tetragonal ordered Cs0.5Rb1.5Se in P-4m2, #115
functional: HSE06
electron effective mass m*: 0.33 m_e

trigonal CInNSi in P3m1, #156
functional: PBEsol
electron effective mass m*: 0.22 m_e

trigonal ordered CdS0.25Se0.25Te0.5 in P3m1, #156
functional: HSE06
electron effective mass m*: 0.12 m_e

monoclinic ordered InSeBr0.5I0.5 in Cm, #8
functional: r2SCAN+D3(BJ)
electron effective mass m*: 0.21 m_e

rhombohedral S2SnSr in R-3m, #166
functional: PBEsol
electron effective mass m*: 0.26 m_e

tetragonal Al2S2Te in I41md, #109
functional: TASK
electron effective mass m*: 0.47 m_e

rhombohedral Al2Ga2In3P7 in R3m, #160
functional: PBEsol
electron effective mass m*: 0.12 m_e

LiZn2GaS4 in I-42m
functional: optB88-vdW
electron effective mass m*: 0.22 m_e